Calculated properties

Calculations on an O atom (neighbours Ga at 1.86 Å (which has 4 O), Ga at 1.89 Å (3 O), Zn at 1.96 Å (4 O); 2.89 Å from the defect) at an O vacancy (charge +1; the missing O was bonded to 1 Ga and 2 Zn; nearest metals Ga at 1.8 Å, Zn at 2.1 Å, Zn at 2.1 Å, Zn at 3.2 Å and Zn at 3.5 Å) in amorphous InGaZnO4 (cooled at 3 K/ps) with r²SCAN (remark: not checked against measurements; a learned potential made the glass; this form is never the stable one in HSE06) yield a ¹⁷O Fermi contact term of -68.9 MHz, a smallest-magnitude ¹⁷O A-tensor principal component of -59.0 MHz, an intermediate-magnitude principal component of the oxygen-17 hyperfine interaction of -59.3 MHz and a principal value of A(¹⁷O) with the largest magnitude of -88.2 MHz.